crystal  space group  case  functional  remark  result
orthorhombic Co2Pd3Pt3  Fmmm  -  r2SCAN  not the ground state  average volume per atom 14.3 A^3/atom
BeTe  P42/mnm  -  AM05  doubtful: it includes the strain energy of another functional's geometry  formation energy from the elements -0.26 eV/atom
cubic InS  Fm-3m  pressurized to 1.5 GPa  PET-MAD-S 1.6 (machine-learned potential)  -  aggregate compressional wave velocity VP 4.069 km/s; transverse elastic wave velocity in the polycrystal 2.161 km/s; Debye temperature (elastic) 257.4 K
tetragonal Fe5Ga2Si  I4/mmm  -  PBEsol  -  length of lattice vector a 3.934 Å; c 11.29 Å; theoretical density 8.492 g/cm3; mean distance to the closest neighbouring atom 2.393 Å; distance from silicon to the closest atom in its first coordination shell 2.372 Å; longest Si bond length in the first coordination shell 2.372 Å